Calculated properties

Task: estimate the HSE06 ΔSCF on r2SCAN geometries result for Nb replacing Ga in monoclinic ZnGaInO4 [P2/m] (Ga and Zn ordered in rows, charge +2, atom: Ga with 4 O at 1.85 to 1.90 Å, 3.3 Å from the defect) (remark: such values missed their lab check, which had only other elements).
Answer: Ga 2p binding energy shift with respect to the pristine bulk 0.92 eV